{"formula": "rhombohedral MnZrO3", "sg": "R3c", "case": "Va_Mn^0 defect, 40-atom simulation cell", "xc": "r2SCAN", "cell spin magnetic moment [μ_B]": 3, "largest local spin magnetic moment μ_spin [μ_B]": 4.473}
{"formula": "La2PdGa", "sg": "P4/mmm", "xc": "PBEsol", "lowest ω_opt(Γ) (< 0 if imaginary) [cm^-1]": 62.46}